First-principles data

Within r2SCAN, Ca2Ir5InB2 (P4/mbm) is found to have a CIELAB lightness of 75, a CIE a* of -3, a CIELAB b* of 4 and a chroma in the CIE L*a*b* colour space of 5.